Calculated properties

| Crystal | Symmetry | Case | Functional | Remark | Substitution energy E_sub [eV] |
|---|---|---|---|---|---|
| FeAl6 | #63 | sodium-for-aluminum substitution (Na_{Al}) (site 2 of 3), sublattice concentration 1/24 | vdW-DF-C09 | doubtful: it includes the strain energy of another functional's geometry | 1.25 |